DFT results

r2SCAN predicts that the random-alloy phase of Zn0.933Pd0.067S (F-43m) has a mixing energy of 26.7 meV/atom, a regular-solution interaction parameter of 0.859 eV per shared site, a net spin magnetization of 0.03 μB per atom, a crystal density of 4.26 g/cm³ and a deviation from Vegard's law, (V − V_Vegard)/V_Vegard of -0.2 %. r2SCAN+rVV10 predicts that the random-alloy phase of MoSSe (R3m) has a mixing energy of 2.0 meV/atom, a regular-solution interaction parameter of 0.012 eV per shared site, a crystal density of 5.90 g/cm³ and a deviation from Vegard's law, (V − V_Vegard)/V_Vegard of 0.7 %. r2SCAN+rVV10 gives the random-alloy phase of PbTe0.486S0.514 (Fm-3m) a mixing energy of 37.5 meV/atom, a regular-solution interaction parameter of 0.300 eV per shared site, a crystal density of 7.85 g/cm³ and a deviation from Vegard's law, (V − V_Vegard)/V_Vegard of 0.9 %. r2SCAN gives the random-alloy phase of Re0.25Hf0.75 (P6_3/mmc) (remark: The cell didn't keep the structure that is given, since the atoms of one kind of site moved 0.46 Å together, its atoms lie 0.47 Å (rms) from their sites and it was strained by 11%, so its values are those of a distorted form) a mixing energy of -74.1 meV/atom, a regular-solution interaction parameter of -0.395 eV per shared site, a crystal density of 15.17 g/cm³ and a deviation from Vegard's law, (V − V_Vegard)/V_Vegard of -0.5 %. r2SCAN gives the random-alloy phase of In1.5Ga0.5O3 (R-3c) a mixing energy of 32.2 meV/atom, a regular-solution interaction parameter of 0.429 eV per shared site, a crystal density of 7.08 g/cm³ and a deviation from Vegard's law, (V − V_Vegard)/V_Vegard of 0.4 %. r2SCAN gives the random-alloy phase of CaZr0.25Rh0.75O3 (Pnma) a mixing energy of 13.1 meV/atom, a regular-solution interaction parameter of 0.351 eV per shared site, a net spin magnetization of 0.15 μB per atom, a crystal density of 5.35 g/cm³ and a deviation from Vegard's law, (V − V_Vegard)/V_Vegard of 0.1 %. r2SCAN+rVV10 gives the random-alloy phase of Sn0.5La0.5Te (Fm-3m) (remark: The cell didn't keep the structure that is given, since its atoms moved up to 2.1 Å from their sites and it was strained by 4%, so its values are those of a distorted form) a mixing energy of 21.0 meV/atom, a regular-solution interaction parameter of 0.168 eV per shared site, a crystal density of 6.05 g/cm³ and a deviation from Vegard's law, (V − V_Vegard)/V_Vegard of 7.9 %. r2SCAN gives the random-alloy phase of ScMn0.722Ag0.278Ge (P-62m) a mixing energy of 13.4 meV/atom, a regular-solution interaction parameter of 0.201 eV per shared site, a crystal density of 5.88 g/cm³ and a deviation from Vegard's law, (V − V_Vegard)/V_Vegard of 0.4 %. r2SCAN+U gives the random-alloy phase of YTi0.875V0.125O3 (Pnma) a mixing energy of -0.3 meV/atom, a regular-solution interaction parameter of -0.014 eV per shared site, a net spin magnetization of 0.22 μB per atom, a crystal density of 5.31 g/cm³ and a deviation from Vegard's law, (V − V_Vegard)/V_Vegard of 0.1 %. r2SCAN gives a random alloy of Zn0.625Pt0.375O (P63mc) (remark: The cell didn't keep the structure that is given, since its atoms moved up to 1.5 Å from their sites, the atoms of one kind of site moved 0.52 Å together and it was strained by 6%, so its values are those of a distorted form) a mixing energy of -31.0 meV/atom, a regular-solution interaction parameter of -0.265 eV per shared site, a net spin magnetization of 0.00 μB per atom, a crystal density of 8.88 g/cm³ and a deviation from Vegard's law, (V − V_Vegard)/V_Vegard of 0.7 %. r2SCAN+U gives the random-alloy phase of CaV1.5Rh0.5O4 (P2_1/c) a mixing energy of 1.4 meV/atom, a regular-solution interaction parameter of 0.026 eV per shared site, a crystal density of 5.16 g/cm³ and a deviation from Vegard's law, (V − V_Vegard)/V_Vegard of 0.1 %. r2SCAN predicts that the random-alloy phase of Al0.633Ru0.367P (F-43m) has a mixing energy of 185.8 meV/atom, a regular-solution interaction parameter of 1.600 eV per shared site, a crystal density of 3.63 g/cm³ and a deviation from Vegard's law, (V − V_Vegard)/V_Vegard of 0.7 %.